Simulation summary

compound & theory & shortest distance to an Ga atom at the transition state of the lowest-barrier hop [Å] & vertical distance above the clean surface's outermost atom at the saddle of the minimum-barrier hop [Å] & Bader charge at the saddle point for the most favorable hop [e] & absolute value of the Hirshfeld-projected spin moment on the adatom, easiest-hop TS [μB] \\
\hline
single Rh adatom on clean GaAs(110) & r2SCAN+rVV10 & 2.43 & -0.25 & -0.16 & 0.79 \\